First-principles data

| compound | symmetry | case | method | result |
|---|---|---|---|---|
| L11 PtCu | R-3m | In substituting for Pt, 1 in 16 | DFT-HSE06 | density of states within about 0.4 eV of the Fermi level 0.352 states/eV per atom |
| HfTi4S4Se6 | P3m1, No. 156 | point defect Sb_Ti (site 2 of 4), 6.25% Sb-doped | r2SCAN+D3(BJ) | lattice constant a 3.558 Å; lattice constant c 29.69 Å; mean distance from the doped site to its 6 nearest neighbours 2.660 Å; change in volume per atom 1.524 % |